With r²SCAN+rVV10, we obtain for HgZnO2 (R-3m, No. 166) a volume per atom of 13.2 A^3/atom. With r²SCAN, we obtain for Co2NiAl3 (Cmcm, No. 63) a ρ of 6.16 g/cm3, a signed distance to the hull of all other phases (positive above) of 5 meV per atom, a crystal binding energy relative to isolated atoms of 4.73 eV/atom and a Fermi-level density of states of 0.28 per eV per atom.